Within r²SCAN+rVV10, rhombohedral ZnSb2Te4 [R-3m] is found to have an E_exf per unit area of 20.3 meV/Å^2.